DFT results

According to r²SCAN+U, Co2CrTaO6 in R3 has an energy of antiparallel relative to parallel spins with identical cell and atomic positions of -28.8 meV per magnetic atom, a change in the magnetic energy difference (antiparallel minus parallel) per 1% volume increase of 1.51 meV per magnetic atom, a (V_↑↑ − V_↑↓)/V_↑↓ of 0.32 % and a ratio of local moment magnitudes in the ferromagnetic state to those in the antiferromagnetic state of 1.01.

At the r²SCAN+rVV10 level, Br1 Cl1 Cr1 in Pmn21, no. 31 shows an energy of antiparallel relative to parallel spins with identical cell and atomic positions of -4.4 meV per magnetic atom, a (V_↑↑ − V_↑↓)/V_↑↓ of 0.56 % and a magnitude of the critical volume strain for the energy crossover of the two magnetic orderings of 1.7 %.

According to r2SCAN, Ge2 Lu1 Mn2 in I4/mmm, no. 139 has an energy of antiparallel relative to parallel spins with identical cell and atomic positions of -46.6 meV per magnetic atom, a change in the magnetic energy difference (antiparallel minus parallel) per 1% volume increase of 4.28 meV per magnetic atom, a (V_↑↑ − V_↑↓)/V_↑↓ of 1.78 % and a ratio of local moment magnitudes in the ferromagnetic state to those in the antiferromagnetic state of 1.02.

At the r2SCAN level, L12 FePd3 in Pm-3m, no. 221 shows an energy of antiparallel relative to parallel spins with identical cell and atomic positions of 86.4 meV per magnetic atom, a change in the magnetic energy difference (antiparallel minus parallel) per 1% volume increase of -0.17 meV per magnetic atom, a (V_↑↑ − V_↑↓)/V_↑↓ of -0.03 % and a ratio of local moment magnitudes in the ferromagnetic state to those in the antiferromagnetic state of 1.23.

At the r2SCAN level, Al4 Fe1 Mo1 in F222, no. 22 shows an energy of antiparallel relative to parallel spins with identical cell and atomic positions of 124.6 meV per magnetic atom, a change in the magnetic energy difference (antiparallel minus parallel) per 1% volume increase of -2.83 meV per magnetic atom, a (V_↑↑ − V_↑↓)/V_↑↓ of -0.39 % and a ratio of local moment magnitudes in the ferromagnetic state to those in the antiferromagnetic state of 1.06.

According to r²SCAN+U, Cs1 Fe1 O2 in I-42d, no. 122 has an energy of antiparallel relative to parallel spins with identical cell and atomic positions of -364.3 meV per magnetic atom, a change in the magnetic energy difference (antiparallel minus parallel) per 1% volume increase of 3.69 meV per magnetic atom, a (V_↑↑ − V_↑↓)/V_↑↓ of 1.31 % and a ratio of local moment magnitudes in the ferromagnetic state to those in the antiferromagnetic state of 1.04.